DFT results

According to RPBE//rev-vdW-DF2, N2 adsorbed on the Mo(110) surface precovered with 10.7 × 10^14 O atoms/cm² (1.12 nm² cell) (remark: the same calculation in rev-vdW-DF2 missed its lab check on clean surfaces; the layer has a lower arrangement that the search missed) has an energy of adsorption (negative = exothermic) of -0.26 eV and an adsorption energy penalty vs. the clean surface (positive = weaker binding) of 0.52 eV.